A Pt dopant on a Ga site (PtGa) in GaN (gallium nitride) (charge 0, spin 3/2, about C3v symmetry) was studied in hybrid DFT (HSE06), where its sum of Ga atomic spin populations equals 0.10 electrons, its sum of N atomic spin populations equals 1.34 electrons and its sum of Pt atomic spin populations equals 1.56 electrons.
A C atom (bonded to H and 3 C; one of 3 alike) of gaseous triisobutylaluminium (Al(iBu)3) (isolated molecule) was studied in r2SCAN on r2SCAN+rVV10 geometries, where its net Bader charge of the carbon atom in the ground state equals 0.06 e, its Bader charge of C with the core hole (hole charge included) equals -1.04 e and its initial-state ΔBE(C 1s) range across like atoms (max − min) equals 0.13 eV.
the reaction Al(N(CH3)2)(CH3)* → Al(N(CH3)2)* + CH3* on Mo(321) was studied in RPBE//rev-vdW-DF2 (remark: this method puts whole depositions too far uphill), where its ΔrE for separately adsorbed species equals -0.72 eV.
a single Fe adatom on suspended graphene containing a H-passivated divacancy, one H on each of its 4 edge atoms was studied in r2SCAN+rVV10 (remark: this method missed its lab check), where its binding energy at the most stable site, relative to the free atom (positive = bound) equals 1.49 eV, its ETS − E_free atom for penetration through the sheet equals -0.76 eV, its energy at the most stable site relative to bulk Fe equals 3.39 eV, its E_f of the penetration transition state (μ_Fe = bulk Fe) equals 4.13 eV, its energy at the global minimum site vs. adatom on the pristine sheet equals -0.83 eV and its transition-state energy for passing through the sheet, relative to an adatom on the pristine sheet equals -0.10 eV.
an N dangling bond (backed by two Si) with Se in place of the N near the interface of SiO2 on Si3N4 (6.0 Å into the amorphous Si3N4 from interface 2) was studied in hybrid DFT (HSE06) (remark: one site in one model; not checked against measurements), where its passivation reaction energy (negative if exothermic) exchanging atoms with trigonal Se and N2 molecules (Fermi level at mid-gap of amorphous Si3N4) equals 0.84 eV.
C on Mg's site in MgO (Fm-3m) (in the growth that favours it most, with chemical potentials relative to the elements of 0 eV for C and -3.4 eV for Mg) was studied in r2SCAN with HSE06 band edges (remark: not checked against measurements), where its ΔEf(q = +2) with the Fermi energy at the VBM equals -0.37 eV, its ΔEf(q = +1) with the Fermi energy at the VBM equals 2.49 eV, its ΔEf(q = 0) with the Fermi energy at the VBM equals 6.34 eV, its ΔEf(q = -1) with the Fermi energy at the VBM equals 11.19 eV, its ΔEf(q = -2) with the Fermi energy at the VBM equals 15.93 eV and its formation energy with the Fermi level at midgap equals 5.76 eV.
aqueous Si-O scission with OH⁻ as the etching species (Si(OH)₃-OSiH₃ cluster for SiO₂) (2 further explicit waters, etchant at 1 mol/L, associative path) was studied in LC-ωPBE-D3(BJ)/SMD//B3LYP-D4 (remark: this method missed its lab check; the change with temperature is unreliable), where its log10 of the Eyring rate constant per bond (s⁻¹) at 80 °C and 1 M etchant equals 4.8.
Within scalar-relativistic r2SCAN, the B–Sr pair (neutral atoms, isolated) (lowest electronic state found, positive if the Sr end is positive) is found to have an electric dipole moment μ(r = 0.9 Å) of 4.04 D, an electric dipole moment μ(r = 1 Å) of 4.86 D, an electric dipole moment μ(r = 1.1 Å) of 5.62 D, an electric dipole moment μ(r = 1.2 Å) of 6.24 D, an electric dipole moment μ(r = 1.3 Å) of 6.65 D and an electric dipole moment μ(r = 1.4 Å) of 6.87 D.
An H atom (neighbours Zn at 1.72 Å (which has 3 O), Zn at 1.76 Å (4 O); nearest O at 2.41 and 2.44 Å) at interstitial H (charge 0; as H on metal; nearest metals Zn at 1.7 Å, Zn at 1.8 Å, Ga at 3.1 Å, Ga at 3.2 Å and Zn at 3.7 Å) in amorphous In-Ga-Zn oxide (In:Ga:Zn = 1:1:4) was studied in HSE06 on r2SCAN geometries (remark: a learned potential made the glass; the structure isn't a minimum in HSE06; this form is never the stable one in HSE06), where its spin-up minus spin-down s-electron count in the atomic PAW sphere equals 0.195 electrons.
aqueous [Co(C2H5O7P2)(H2O)4]⁻ (octahedral, quartet, ligand bound by 2 phosphoryl O, protonated at alcohol O and phosphoryl O; ligand, in any protonation state: 1-hydroxyethane-1,1-diphosphonate) was studied in B3LYP-D4/C-PCM with 12 explicit outer waters, where its avg. d(Co–O_phosphoryl) equals 2.128 Å, its mean Co–O(H2O) bond length equals 2.141 Å, its number of hydrogen bonds donated to outer-sphere water molecules equals 5 and its number of hydrogen bonds accepted from outer-sphere water molecules equals 8.
Within hybrid DFT (HSE06), the In–vacancy pair (InSi–VSi) in Si (charge -2, spin 1/2, about C2h symmetry, nucleus: Si with 4 Si at 2.35 to 2.37 Å, 2.35 Å from the atom with the most spin, mean of 4 alike) is found to have a spin density integrated over the atom's Voronoi cell of 0.017 electrons, a p-orbital spin population in the atom's PAW sphere of 0.005 electrons and an atomic d spin population ρd (PAW sphere) of 0.001 electrons.
Within ωB97M-V/C-PCM//B3LYP-D4, the NH₃-assisted hydrolysis of the Si–Si bond in the silicon cluster model Si(SiH₃)F₂-SiH₃ in aqueous solution (3 further explicit waters, etchant at 1 mol/L, associative path) (remark: this method missed its lab check) is found to have a Gibbs free energy barrier at 25 °C (largest rise from the reactants or any preceding minimum) of 43.3 kJ mol⁻¹ and a log10 of the Eyring rate constant per bond (s⁻¹) at 25 °C and 1 M etchant of 5.2.
Within LAK + Landauer transport, the Σ43 (761)[-111] symmetric tilt grain boundary in bcc Nb (remark: the same calculation in r2SCAN missed its lab check) is found to have a RA product of 0.485 fΩ m², a mean electron reflectivity of 47.2 % and a Landauer conductance divided by cross-sectional area of 0.9741 ×10¹⁵ S/m².
BC adsorbed on Al-terminated θ-CuAl2(001) was studied in optB88-vdW//rev-vdW-DF2 (remark: the same calculation in rev-vdW-DF2 missed its lab check), where its formation energy w.r.t. BH₃(g) + CH₄(g) + H₂(g) equals 0.92 eV.
the gas-phase ligand exchange HfF4 + Al(CH3)2Cl → HfClF3 + Al(CH3)2F was studied in ωB97X-D3(BJ), where its distance between the Hf and F atoms of the reacting bond in the first reactant equals 1.90 Å, its Mayer bond order of the reacting Hf-F bond in the first reactant equals 0.98, its Hirshfeld stockholder charge of the first reactant's hafnium atom equals 1.07 e, its internuclear distance of the reacting Al–Cl bond in the second reactant equals 2.11 Å, its Mayer bond order (MBO) of the reactive Al–Cl bond in the second reactant equals 1.14 and its Hirshfeld charge of the aluminum atom in the second reactant equals 0.58 e.
Within harmonic transition-state theory on r2SCAN+rVV10//rev-vdW-DF2, the reaction cyclo[CH2CH2CH2CH2CH2]* → cyclo[CH2CH2CH2CH2CH]* + H* on Mo/N-terminated β-Mo2N(001) (remark: the same calculation in rev-vdW-DF2 missed its lab check on barriers) is found to have a log10 of the forward rate constant in s⁻¹ at 200 °C of 6.2, a log10 of the forward rate constant in s⁻¹ at 300 °C of 7.3, a log10 of the forward rate constant in s⁻¹ at 400 °C of 8.1, a log10 of the reverse reaction rate per site in s⁻¹ at unit coverages and 300 °C of 4.6 and a log10 γ at 300 °C, γ = reaction probability per gas-surface collision of -2.3.
the gas-phase reaction PMe2(OSiMe3) → PMe2 + OSiMe3 was studied in r2SCAN-D4//PBE0-D3(BJ) (remark: not checked against measurements), where its bond strength as the dissociation enthalpy at T = 298 K equals 388.5 kJ mol⁻¹.
Within HISS, incorporated water (one molecule, as H2O or two hydroxyls) in InGaZnO₄ glass cooled at 270 K ps⁻¹ (at a site beside a void where it rests at charge 0 as two hydroxyls, with O bonded to Zn at 2.00 Å, Zn at 2.06 Å, Ga at 2.11 Å, and O bonded to Zn at 2.06 Å, In at 2.11 Å) (remark: a learned potential made the glass; not checked against measurements, and a related check on crystals missed; one site in one model) is found to have a reaction energy for dissociation of the molecule into two hydroxyls of -0.21 eV.
Within PBEsol ΔSCF on r2SCAN+rVV10 geometries, a C atom (bonded to 2 H, N and C; one of 3 alike) of intact adsorbed NEt3 on pristine Ru(0001) (coverage 0.99 per nm²) (remark: its lab check passed, but had no case like this) is found to have an EB(C 1s) (EF = 0, calibrated to one experimental line) of 285.66 eV.
Within RPBE, a Si DB (SiO2≡Si•) near the SiO₂/strained Si₀.₇₅Ge₀.₂₅(110) interface (Si₀.₇₅Ge₀.₂₅ lattice-matched to Si) (1.4 Å into the amorphous SiO2 from interface 1, total charge 0, reaction: Si-H → bare Si + H in a nearby bond) (remark: one path at one site in one model; the bonds that change differ from those named; a lower spin state wasn't relaxed; the same calculation in HSE06 missed its lab check) is found to have a ΔE‡ (forward) of 2.86 eV and an activation energy for the reverse reaction, Ea,r of 0.54 eV.
Within r2SCAN ΔSCF on r2SCAN+rVV10 geometries, a Br atom (in Br2H2HfN; bonded to Hf; one of 2 alike) of the adsorbed product of the step O-HfBr3* + NH3 → O-HfBr2(NH2)* + HBr (earlier: HfBr4 binds at O-H and loses Br as HBr) on hydroxylated α-cristobalite SiO₂(101) (single silanols, 4.9 OH/nm²) (coverage 0.61 per nm²) (remark: its lab check passed, but had no case like this; the product may have lower forms) is found to have a Br 3d5/2 core-level binding energy (CLBE, from the surface's pre-adsorption vacuum level, aligned to one measured peak) of 74.98 eV.
CH₂O₂(aq) (singlet, protonated at carboxyl O; ligand, in any protonation state: formate) was studied in B3LYP-D4/C-PCM with no outer waters, where its length of the O–H bond to the most positive H atom equals 0.979 Å and its ZPE equals 87.2 kJ mol⁻¹.
the gas-phase dissociative electron attachment e⁻ + Zn(allyl)Me → ZnMe⁻ + allyl was studied in PBE0-D3(BJ)//ωB97X-D3(BJ) (remark: not checked against measurements), where its minimum energy thermochemically required for the reaction at 0 K equals 1.56 eV.
Within rev-vdW-DF2, the reaction AlH2(dmap)* → AlH(dmap)* + H* on Cu(111) (dmap: 1-dimethylamino-2-propoxide) (remark: this method puts whole depositions too far uphill) is found to have a ΔrE for separately adsorbed species of -0.23 eV.